Computed values

In experiments on PbTe (Fm-3m), the formation enthalpy is -0.364 eV/atom (NaCl type (B1), 298 K). According to LDA, rock salt PbTe (remark: doubtful: it includes the strain energy of another functional's geometry) has a formation energy of -0.33 eV atom⁻¹.